Ba2SrCaNb4O12 (space group I4/mmm) | optB86b-vdW (remark: doubtful: it includes the strain energy of another functional's geometry) | formation energy referenced to the P4/mmm phases of BaSrNb₂O₆ and BaCaNb₂O₆ 0.528 meV/atom